Computed values

Calculations on MgYPt2 (space group Fm-3m) with r2SCAN yield an electronic DOS in a window of about ±0.4 eV centered on the Fermi energy of 0.420 states/eV per atom.

Calculations on KLi2As (space group R-3m) with HSE06 yield a unit-cell edge length a of 4.420 Å, a cell parameter along the c axis of 16.82 Å, a density of 2.240 g cm⁻³, a mean nearest-neighbour distance of 2.717 Å and a min. internuclear distance of 2.574 Å.

With PBEsol, we obtain for silver replacing sodium in Na2LiAu3 (space group P6_3/mmc) (1 in 12) a ΔE_sub of 0.64 eV.

Calculations on Ba3SrO4 (space group Cmmm) with MN12-SX yield a theoretical band-gap energy of 3.14 eV.

Calculations on RbSnInCl6 (11-20) (space group P312) (3.5 Å film) with HSE06 yield an E_surf of 0.09 J m⁻².

Calculations on Sn5GeSi2C4 (space group P1) with MACE-MPA-0 (machine-learned potential) yield a transverse sound velocity v_t of the polycrystalline aggregate of 1.624 km s⁻¹ and a Debye temperature from elastic wave velocities of 204.8 K.

With r2SCAN, we obtain for bismuth replacing phosphorus (site 1 of 4) in beta-ZnP2 (1 in 32) a unit-cell edge length a of 8.856 Å, a length of lattice vector b of 7.304 Å, a cell parameter along the c axis of 7.588 Å, an average distance from the dopant site to its 4 nearest neighbors of 2.581 Å and a volumetric strain based on volume per atom of 1.794 %.

With PBEsol, we obtain for the (100) surface of LaPdSb2 (space group P4/nmm) (4.5 Å film) an electronic DOS in a window of about ±0.2 eV centered on the Fermi energy of 0.551 states/eV per atom.